Calculated properties

Calculations on Ni2TiAl in Fm-3m with MS2 (remark: doubtful: it includes the strain energy of another functional's geometry) yield a heat of formation of -0.60 eV per atom. With LDA, we obtain for Fe<sub>2</sub>Si in P6<sub>3</sub>/mmc (remark: doubtful: it includes the strain energy of another functional's geometry) a heat of formation of -0.39 eV per atom. Experiment gives Fe2Si (phase not stated) a formation enthalpy of -77.9 kJ/mol.